Crystal; Space group; Method; Bulk modulus [GPa]
tetragonal RuAl3; #139; r2SCAN; 158
full-Heusler YPd2Sn; -; PBEsol; 124
rhombohedral Hf4AsN4Br2; #160; r2SCAN+D4; 70
hexagonal TaAlB4; #191; r2SCAN+rVV10; 242